Computed values

Crystal  Space group  System  Theory  Result
MgNbF₆  P4/m  -  r²SCAN, with faces that a learned potential relaxed and DFT didn't  nanoparticle formation energy ΔE_f at a size of 5 nm, using slab models relaxed only with a machine-learned interatomic potential -3.386 eV atom⁻¹
MoPt2-type VPt₂  -  (110) surface  DFT-PBE  E_vac − E_F 5.11 eV
LiBaAl₄O₆N  P6₃mc  -  DFT-r2SCAN  formation energy from the elements -2.91 eV atom⁻¹
La₅Tl₃  P6₃/mcm  -  DFT-PBE  crystallographic density D_x 7.79 g/cm3; decomposition energy (negative if stable) 39 meV/atom; cohesive energy 3.71 eV atom⁻¹; electronic DOS g(E_F) 1.47 per eV per atom